Calculated properties

amorphous SiO2 with 4.1 OH per nm², band of the umbrella of CH3 bonded to Si (3 modes per cell) at the reacting site after the step O-H* + SiMe3Cl → O-SiMe3* + HCl, 1.5 nm² cell / PBEsol (remark: not checked against measurements; one small patch, and a learned potential made the glass; the product may have lower forms; rough, from few k-points) / infrared intensity per cell, sum of the two in-plane polarizations: 230 km/mol
hydroxylated α-Al2O3(0001) (15.3 bridging OH/nm²), band of the O-H stretch of OH bonded to two Al (the lower in wavenumber of 2 such; one mode per cell) at the reacting site before the step O-H* + SiH3(NSi2H6) → O-SiH3* + disilazane, 1.4 nm² cell / PBEsol (remark: not checked against measurements) / IR intensity per cell with the field normal to the surface: 7.0 km/mol
otherwise H-terminated Si(110), band of the scissor of PH2 bonded to Si (one mode per cell) at the reacting site after the step PH3(g) → PH2* + H* (at two bonded surface atoms (bare Si and bare Si)), 1.3 nm² cell / PBEsol (remark: not checked against measurements; the product may have lower forms) / IR intensity per cell with the field normal to the surface: 1.1 km/mol
bare m-HfO2(-111), band of the rock of CH3 bonded to Si (mixed with the antisymmetric Si-C stretch of CH3 bonded to Si; the 3rd highest in wavenumber of 3 such; 3 modes per cell) at the reacting site after the step SiMe3(NMe2) → SiMe3* + NMe2*, 1.3 nm² cell / rev-vdW-DF2 (remark: not checked against measurements; the product may have lower forms) / IR intensity per cell with the field normal to the surface: 0.3 km/mol
β-Si3N4(0001) (NH2: 6.0 nm⁻², NH: 6.0 nm⁻²), band of the rock of CH3 bonded to Si (the highest in wavenumber of 3 such; 2 modes per cell) at the reacting site after the step N-H* + SiMe2(NMe2)2 → N-SiMe2(NMe2)* + HNMe2, 1.5 nm² cell / PBEsol (remark: not checked against measurements; the product may have lower forms; rough, from few k-points) / infrared intensity per cell, sum of the two in-plane polarizations: 280 km/mol
otherwise H-covered Ge(110), band of the bend of GeH bonded to three Ge (4 modes per cell) at the reacting site before the step H2S(g) → SH* + H* (at two bonded surface atoms (bare Ge and bare Ge)), 1.4 nm² cell / PBEsol (remark: not checked against measurements) / IR intensity per cell with the field normal to the surface: 1.7 km/mol